DFT results

r2SCAN+SOC run on Pd-Au-Zn compound Pd2Au2Zn [I4/mmm, tetragonal] finished: formation energy = -0.33 eV/atom
AM05 run on CaZnGe [P63/mmc] finished: formation energy = -0.51 eV/atom
PBEsol+SOC run on AuAlTe2 [I-42d] finished: formation energy = -0.21 eV/atom
HSE06 run on WInO4 [P21/c] finished: formation energy = -1.76 eV/atom
r2SCAN run on CaGeCl4 [C2/m] (remark: doubtful: it includes the strain energy of another functional's geometry) finished: formation energy = -1.76 eV/atom
MS-B86bl run on Zn3SeTe2 [Imm2, orthorhombic] finished: formation energy = -0.49 eV/atom
MACE-MPA-0 (machine-learned potential) run on Mg4ZnSSe4 [R3m, rhombohedral] finished: formation energy = -1.17 eV/atom
r2SCAN+D3(BJ)-ATM run on W-Cu compound WCu3 [Pmm2, orthorhombic] finished: formation energy = 0.36 eV/atom
PBEsol run on scandium indium oxide (ScInO2) [P63/mmc, hexagonal] finished: formation energy = -2.40 eV/atom
MACE-MPA-0 (machine-learned potential) run on Ir3Pd3Ge2Si [Amm2, orthorhombic] finished: formation energy = -0.32 eV/atom
SevenNet-0 (machine-learned potential) run on lanthanum copper oxide (LaCuO) [P4/nmm, tetragonal] finished: formation energy = -1.80 eV/atom
TM run on Rh-Co-Ni compound Rh2Co3Ni [C2/m, monoclinic] (remark: doubtful: it includes the strain energy of another functional's geometry) finished: formation energy = 0.06 eV/atom